DFT results

MACE-MPA-0+D3(BJ) (machine-learned potential) predicts that BaSiTe3 (P-1) has a shear modulus (Hill average) of 9.91 GPa, a Young's modulus (Hill average) of 26.31 GPa, a Poisson's ratio (Hill average) of 0.328, a longitudinal speed of sound in a polycrystal of 2.709 km/s, a transverse speed of sound in a polycrystal of 1.371 km/s and an elastic Debye temperature of 140.5 K.
mBEEF predicts that the (100) facet of Bi2Se3 (P21/m) (thickness t = 21.7 Å) (remark: doubtful: it includes the strain energy of another functional's geometry) has a surface energy of 0.10 J/m².
r2SCAN+D3(BJ) predicts that a neutral vacant Te site in Zr3SSe4Te (P3m1) (cell size N_atoms = 36) has a density of states within about 0.4 eV of the Fermi level of 0.299 states/eV per atom.
r2SCAN+D3(BJ) gives a Sb dopant on a Te site in NbZrSe2Te2 (P2/m) (1 out of 8) a substitution energy of 1.17 eV.